Simulation summary

CSi7 (space group Cm) by PBEsol => mass per unit volume 2.517 g/cm³, average distance from each atom to its closest neighbor 2.130 Å, unit-cell edge length a 12.14 Å, lattice constant b 3.630 Å, lattice parameter c 6.345 Å, β angle of the conventional unit cell 100.1 deg
Mg₅ZnO₆ (space group C2/m), -3.6% uniaxial strain along [100] by PBEsol => unit-cell edge length a 12.53 Å, lattice constant b 3.018 Å, lattice parameter c 6.017 Å, mass per unit volume 4.234 g/cm³, average distance from each atom to its closest neighbor 2.034 Å, d_min(Zn–first shell) 2.051 Å
Hf₂GeSiO₈ (space group Cmm2) by PBEsol => bulk modulus 234 GPa
TiSi2O6 (space group C2), +1.5% biaxial strain in the (001) plane by HSEsol => theoretical minimum direct band gap 5.900 eV